Calculated properties

* the gas-phase dissociative electron attachment e⁻ + AsH2(NHtBu) → AsH2 + NHtBu⁻: PBE0-D3(BJ)//ωB97X-D3(BJ) (remark: not checked against measurements) thermochemical threshold at 0 K 1.83 eV
* Br-atom loss on electron ionization of gaseous TaClBr2 (products: TaClBr⁺ + Br + 2 e⁻): PBE0-D3(BJ)//ωB97X-D3(BJ) (remark: not checked against measurements; a ground state's spin is unsure) thermochemical threshold at 0 K 11.74 eV
* gas-phase dissociative electron attachment e⁻ + 4-CF3C6H4NH2 → C6H6N (SMILES Nc1cc[c]cc1) + CF3⁻, parent molecule: 4-(trifluoromethyl)aniline: B2GP-PLYP-D3(BJ)//ωB97X-D3(BJ) (remark: not checked against measurements) thermochemical threshold at 0 K 3.17 eV
* the gas-phase dissociative ionization e⁻ + Ir(O2CH)2 → Ir(O2CH)⁺ + O2CH + 2 e⁻: PBE0-D3(BJ)//ωB97X-D3(BJ) (remark: not checked against measurements) thermochemical threshold at 0 K 12.96 eV
* gas-phase CHF2⁺ production via e⁻ + CHF2CHF → CHF2⁺ + CHF + 2e⁻, parent molecule: 1,2,2-trifluoroethyl radical: ωB97M-V//ωB97X-D3(BJ) (remark: not checked against measurements) thermochemical threshold at 0 K 12.32 eV
* gas-phase dissociative ionization e⁻ + GeMe3(dmae) → GeMe2(dmae)⁺ + CH3 + 2 e⁻, dmae: 2-dimethylaminoethoxo: PBE0-D3(BJ)//ωB97X-D3(BJ) (remark: not checked against measurements) thermochemical threshold at 0 K 7.69 eV
* dissociative electron attachment to gas-phase TiCl3I yielding I⁻ and TiCl3: r2SCAN-D4//ωB97X-D3(BJ) (remark: not checked against measurements) thermochemical threshold at 0 K -0.31 eV
* process CaCl(g) + e⁻ → Ca⁺(g) + Cl(g) + 2e⁻: CCSD(T)//ωB97X-D3(BJ) (remark: not checked against measurements) thermochemical threshold at 0 K 10.20 eV
* gas-phase dissociative ionization e⁻ + GaMe2(NH3) → GaMe(NH3)⁺ + CH3 + 2 e⁻: ωB97M-V//ωB97X-D3(BJ) (remark: not checked against measurements) thermochemical threshold at 0 K 8.28 eV
* gas-phase dissociative ionization e⁻ + GaMe3(PMe3) → GaMe2(PMe3) + CH3⁺ + 2 e⁻: PBE0-D3(BJ)//ωB97X-D3(BJ) (remark: not checked against measurements) thermochemical threshold at 0 K 13.12 eV
* dissociative electron attachment to gas-phase CF3CF=CHF forming CF3CCHF⁻ + F, parent molecule: (Z)-1,2,3,3,3-pentafluoropropene: ωB97M-V//ωB97X-D3(BJ) (remark: not checked against measurements) thermochemical threshold at 0 K 2.54 eV
* gas-phase dissociative electron attachment e⁻ + HfMeF2 → HfF2 + CH3⁻: r2SCAN-D4//ωB97X-D3(BJ) (remark: not checked against measurements; the spin-orbit correction may lower a closed shell slightly too much) thermochemical threshold at 0 K 3.23 eV